compound	symmetry	system	functional	remark	result
RuIrCo₃	-	(010) film, thickness ≈ 7 Å, indices referred to the ordered cell	optPBE-vdW	-	electron work function 5.16 eV
Ta₃W₄(101) surface	I4/mmm	9.5 Å thick layer	r²SCAN+SOC	doubtful: it includes the strain energy of another functional's geometry	surface formation energy 3.77 J m⁻²
InGa4As4Sb	Cm	(010) surface, 4.1 Å film	PET-OMat-S (machine-learned potential)	-	surface formation energy 0.39 J m⁻²
Cs₂CaZn₂S₄	C2/m	-	PET-OMAD-S+D3(BJ) (machine-learned potential)	-	E_f -1.42 eV atom⁻¹